First-principles data

| Formula | Space group | Theory | Remark | E_mix (ref. Pt₂Ag and Ti₂Ag, both Cmmm) [meV/atom] |
|---|---|---|---|---|
| TiPtAg | #10 | EAM (force field) | doubtful: the cell and its end members may not have kept one structure | 28.21 |
| Ti7PtAg4 | C2/m | DFT-LDA | doubtful: it includes the strain energy of another functional's geometry | -156.5 |